Simulation summary

One HF molecule in methyl-terminated OSG (SiCOH) with Me/Si ≈ 0.67 (Si27C18O45H54 cell) (at one supercell's bottleneck, with a closest H–H contact of 2.10 Å and its centre 1.93 Å from the nearest atom of the empty host) was studied in r2SCAN on r2SCAN+rVV10 geometries (remark: not checked against measurements; the glass is a bond-switching model; the gas only turns or shifts at the saddle), where its barrier to permeation (highest point of the easiest path through the glass, relative to the free gas) equals -0.11 eV and its barrier to diffusion (highest point of the easiest path through the glass, relative to the lowest site) equals 0.29 eV. One Ne atom in a-Si:H (10% H, H12Si108 cell) (bottleneck of one simulation box, all-Si ring of size 16, nearest atom of the unperturbed glass 1.38 Å from the center, minimum guest–host separation r(Ne···H) = 2.00 Å) was studied in r2SCAN on r2SCAN+rVV10 geometries (remark: not checked against measurements; a learned potential made the glass), where its barrier to permeation (highest point of the easiest path through the glass, relative to the free gas) equals 1.03 eV and its barrier to diffusion (highest point of the easiest path through the glass, relative to the lowest site) equals 0.98 eV. Within PBE0-D3(BJ) on r2SCAN+rVV10 geometries, one HF molecule in glassy phosphosilicate network of composition Si32P4O74 with 0.125 P atoms per Si (closest guest–host pair H···O at 1.51 Å, in one cell's bottleneck, bounded by a ring of 8 Si, 1 P and 9 O and centred 2.24 Å from the nearest atom of the glass without the guest) (remark: not checked against measurements; the glass is a bond-switching model) is found to have a barrier to permeation (highest point of the easiest path through the glass, relative to the free gas) of 0.13 eV and a barrier to diffusion (highest point of the easiest path through the glass, relative to the lowest site) of 0.82 eV. One Ar atom in densified amorphous SiO2 (at one cell's bottleneck, in a ring of 8 Si and 8 O atoms, centred 1.71 Å from the nearest atom of the undisturbed glass, closest contact Ar to O 2.52 Å) was studied in rev-vdW-DF2 on r2SCAN+rVV10 geometries (remark: not checked against measurements; the glass is a bond-switching model), where its barrier to permeation (highest point of the easiest path through the glass, relative to the free gas) equals 2.26 eV and its barrier to diffusion (highest point of the easiest path through the glass, relative to the lowest site) equals 2.31 eV. Within PBE0-D3(BJ) on r2SCAN+rVV10 geometries, one H2O molecule in Si44O66 model of amorphous SiOₓ with x = 1.5 (remark: not checked against measurements; the glass is a bond-switching model) is found to have a barrier to permeation (highest point of the easiest path through the glass, relative to the free gas, median over 5 cells) of 0.32 eV and a barrier to diffusion (highest point of the easiest path through the glass, relative to the lowest site, median over 5 cells) of 0.91 eV. Within PBE0-D3(BJ) on r2SCAN+rVV10 geometries, one Ar atom in a-ZrO2 (at one cell's limiting aperture, a ring window of 5 Zr and 5 O atoms, centered 1.74 Å from the closest atom of the undeformed glass, nearest contact Ar–O 2.36 Å) (remark: not checked against measurements; a learned potential made the glass; bonds of the glass change; a lower path may be missing) is found to have a barrier to permeation (highest point of the easiest path through the glass, relative to the free gas) of 5.77 eV and a barrier to diffusion (highest point of the easiest path through the glass, relative to the lowest site) of 4.49 eV. Within r2SCAN+rVV10, one HF molecule in amorphous SiOCN (hydrogen content 11 at.%, cell composition Si40O40N18C10H14) (at one supercell's bottleneck, with a closest H–O contact of 2.33 Å and its centre 2.74 Å from the nearest atom of the empty host) (remark: not checked against measurements; the glass is a bond-switching model; for the intact gas, which may also react with the glass) is found to have a barrier to permeation (highest point of the easiest path through the glass, relative to the free gas) of -0.34 eV, a barrier to diffusion (highest point of the easiest path through the glass, relative to the lowest site) of 0.32 eV and a zero-point correction to the barrier to permeation of 0.04 eV. Within PBE0-D3(BJ) on r2SCAN+rVV10 geometries, one HF molecule in a-SiN:H with 20 at.% H (Si44N62H26 model) (remark: not checked against measurements; the glass is a bond-switching model; for the intact gas, which may also react with the glass; may be too low, as a cell with no path isn't counted; in some cells one of the path's saddles is unconfirmed, so the barrier may be too low) is found to have a barrier to permeation (highest point of the easiest path through the glass, relative to the free gas, median over 3 cells) of 0.28 eV and a barrier to diffusion (highest point of the easiest path through the glass, relative to the lowest site, median over 3 cells) of 0.96 eV. Within r2SCAN+rVV10, one He atom in a-InGaZnO4 (closest guest–host pair He···O at 2.07 Å, in one cell's bottleneck, bounded by a ring of 2 Ga, 2 Zn and 4 O and centred 1.26 Å from the nearest atom of the glass without the guest) (remark: not checked against measurements; a learned potential made the glass; bonds of the glass change; the energy may include a settling of the glass) is found to have a barrier to permeation (highest point of the easiest path through the glass, relative to the free gas) of 1.74 eV, a barrier to diffusion (highest point of the easiest path through the glass, relative to the lowest site) of 1.54 eV and a zero-point correction to the barrier to permeation of 0.08 eV. Within r2SCAN+rVV10, one Ar atom in amorphous HfSiO4 (at one cell's bottleneck, in a ring of 4 Hf, 2 Si and 6 O atoms, centred 2.01 Å from the nearest atom of the undisturbed glass, closest contact Ar to O 2.61 Å) (remark: not checked against measurements; a learned potential made the glass; the top is approximate, as no saddle converged) is found to have a barrier to permeation (highest point of the easiest path through the glass, relative to the free gas) of 1.42 eV, a barrier to diffusion (highest point of the easiest path through the glass, relative to the lowest site) of 1.76 eV and a zero-point correction to the barrier to permeation of 0.03 eV. Within rev-vdW-DF2 on r2SCAN+rVV10 geometries, one He atom in amorphous SiCN:H dielectric whose H atomic fraction is 39% (represented by Si36N22C28H54) (bottleneck in one cell, ring of 12 Si + 5 C + 7 N, center 1.76 Å from the closest atom of the pristine glass, closest contact d(He–H) = 1.93 Å) (remark: not checked against measurements; the glass is a bond-switching model) is found to have a barrier to permeation (highest point of the easiest path through the glass, relative to the free gas) of 0.47 eV and a barrier to diffusion (highest point of the easiest path through the glass, relative to the lowest site) of 0.52 eV. One H2O molecule in a-Al2SiO5 (closest guest–host pair H···O at 1.35 Å, in one cell's bottleneck, bounded by a ring of 4 Al, 2 Si and 6 O and centred 1.58 Å from the nearest atom of the glass without the guest) was studied in r2SCAN on r2SCAN+rVV10 geometries (remark: not checked against measurements; a learned potential made the glass; for the intact gas, which may also react with the glass; a lower path may be missing), where its barrier to permeation (highest point of the easiest path through the glass, relative to the free gas) equals 1.72 eV and its barrier to diffusion (highest point of the easiest path through the glass, relative to the lowest site) equals 2.72 eV. Within rev-vdW-DF2 on r2SCAN+rVV10 geometries, one N2 molecule in non-crystalline silicon oxycarbide containing 9 atom % C but no H (simulation cell Si42C10O64) (closest guest–host pair N···O at 2.56 Å, in one cell's bottleneck, bounded by a ring of 10 Si, 1 C and 9 O and centred 2.35 Å from the nearest atom of the glass without the guest) (remark: not checked against measurements; the glass is a bond-switching model; for the intact gas, which may also react with the glass) is found to have a barrier to permeation (highest point of the easiest path through the glass, relative to the free gas) of 0.78 eV and a barrier to diffusion (highest point of the easiest path through the glass, relative to the lowest site) of 1.09 eV. One H2 molecule in borophosphosilicate glass with three B and two P to 14 Si (modelled as Si28B6P4O75) (at one cell's bottleneck, in a ring of 5 Si, 3 B, 2 P and 10 O atoms, centred 1.93 Å from the nearest atom of the undisturbed glass, closest contact H to O 2.23 Å) was studied in PBE0-D3(BJ) on r2SCAN+rVV10 geometries (remark: not checked against measurements; the glass is a bond-switching model), where its barrier to permeation (highest point of the easiest path through the glass, relative to the free gas) equals 0.36 eV and its barrier to diffusion (highest point of the easiest path through the glass, relative to the lowest site) equals 0.53 eV. One CO molecule in a-SiC:H with 42 at.% H (modeled as Si40C44H60) (at the limiting constriction of one model cell, a ring with 10 Si and 10 C, centered 1.61 Å from the closest atom of the gas-free glass, tightest contact C–H at 1.85 Å) was studied in r2SCAN on r2SCAN+rVV10 geometries (remark: not checked against measurements; the glass is a bond-switching model; for the intact gas, which may also react with the glass), where its barrier to permeation (highest point of the easiest path through the glass, relative to the free gas) equals 2.00 eV and its barrier to diffusion (highest point of the easiest path through the glass, relative to the lowest site) equals 2.10 eV. One He atom in OSG network (SiCOH) of composition Si30C10O55H30 with a third as many CH3 groups as silicon atoms (diffusion bottleneck in one simulation cell, ring of 13 Si + 13 O, center 1.6 Å from the nearest unperturbed host atom, closest contact d(He–H) = 2.15 Å) was studied in r2SCAN on r2SCAN+rVV10 geometries (remark: not checked against measurements; the glass is a bond-switching model), where its barrier to permeation (highest point of the easiest path through the glass, relative to the free gas) equals 0.20 eV and its barrier to diffusion (highest point of the easiest path through the glass, relative to the lowest site) equals 0.21 eV. One NO molecule in carbon-bridged OSG (SiCOH) with bridging CH2:O = 1:3 (model Si32C16O48H32) (at one cell's limiting aperture, a ring window of 7 Si and 7 O atoms, centered 2.4 Å from the closest atom of the undeformed glass, nearest contact N–O 2.57 Å) was studied in rev-vdW-DF2 on r2SCAN+rVV10 geometries (remark: not checked against measurements; the glass is a bond-switching model; the search can miss sites where the gas takes an electron or reacts), where its barrier to permeation (highest point of the easiest path through the glass, relative to the free gas) equals 0.36 eV and its barrier to diffusion (highest point of the easiest path through the glass, relative to the lowest site) equals 0.62 eV. Within rev-vdW-DF2 on r2SCAN+rVV10 geometries, one Kr atom in hydrogen-containing amorphous carbon (36 at.% H, cell formula C96H54) (bottleneck of one simulation box, all-C ring of size 17, nearest atom of the unperturbed glass 1.51 Å from the center, minimum guest–host separation r(Kr···H) = 2.21 Å) (remark: not checked against measurements; the glass is a bond-switching model) is found to have a barrier to permeation (highest point of the easiest path through the glass, relative to the free gas) of 3.14 eV and a barrier to diffusion (highest point of the easiest path through the glass, relative to the lowest site) of 2.94 eV. One NH3 molecule in hydrogenated amorphous silicon carbonitride (SiCN:H) with 21% H (modelled as Si46N32C26H28) (at one cell's bottleneck, in a ring of 9 Si, 4 C and 5 N atoms, centred 1.39 Å from the nearest atom of the undisturbed glass, closest contact H to H 1.69 Å) was studied in r2SCAN on r2SCAN+rVV10 geometries (remark: not checked against measurements; the glass is a bond-switching model; for the intact gas, which may also react with the glass), where its barrier to permeation (highest point of the easiest path through the glass, relative to the free gas) equals 2.13 eV and its barrier to diffusion (highest point of the easiest path through the glass, relative to the lowest site) equals 2.45 eV. Within rev-vdW-DF2 on r2SCAN+rVV10 geometries, one Ar atom in SiO2 (amorphous, Si:OH = 6:1, model formula Si36O75H6) (at one cell's limiting aperture, a ring window of 12 Si and 12 O atoms, centered 2.28 Å from the closest atom of the undeformed glass, nearest contact Ar–O 2.77 Å) (remark: not checked against measurements; the glass is a bond-switching model) is found to have a barrier to permeation (highest point of the easiest path through the glass, relative to the free gas) of 0.49 eV and a barrier to diffusion (highest point of the easiest path through the glass, relative to the lowest site) of 0.77 eV. One NH3 molecule in amorphous SiBCN (hydrogen content 8 at.%, cell composition Si28B24N54C8H10) was studied in r2SCAN on r2SCAN+rVV10 geometries (remark: not checked against measurements; the glass is a bond-switching model; for the intact gas, which may also react with the glass; in some cells the gas only turns or shifts at the saddle, or the barrier is only a lower bound for its path, or a lower path may be missing, or counted from a lower form of the glass), where its barrier to permeation (highest point of the easiest path through the glass, relative to the free gas, median over 5 cells) equals 0.87 eV and its barrier to diffusion (highest point of the easiest path through the glass, relative to the lowest site, median over 5 cells) equals 2.63 eV. One Cl2 molecule in amorphous silicon oxyfluoride (SiOF) whose F atomic fraction is 7% (represented by Si36F8O68) (diffusion bottleneck in one simulation cell, ring of 11 Si + 11 O, center 1.98 Å from the nearest unperturbed host atom, closest contact d(Cl–F) = 2.76 Å) was studied in PBE0-D3(BJ) on r2SCAN+rVV10 geometries (remark: not checked against measurements; the glass is a bond-switching model), where its barrier to permeation (highest point of the easiest path through the glass, relative to the free gas) equals 1.22 eV and its barrier to diffusion (highest point of the easiest path through the glass, relative to the lowest site) equals 1.58 eV. One He atom in amorphous Nb2O5 (at one cell's bottleneck, in a ring of 6 Nb and 6 O atoms, centred 1.95 Å from the nearest atom of the undisturbed glass, closest contact He to O 2.25 Å) was studied in PBE0-D3(BJ) on r2SCAN+rVV10 geometries (remark: not checked against measurements; a learned potential made the glass), where its barrier to permeation (highest point of the easiest path through the glass, relative to the free gas) equals 0.53 eV and its barrier to diffusion (highest point of the easiest path through the glass, relative to the lowest site) equals 0.58 eV.